compound & symmetry & theory & ΔE$_f$ [eV atom⁻¹] \\
\hline
Mn2Zn3Sb4 & Pm & r²SCAN+rVV10 & -0.1 \\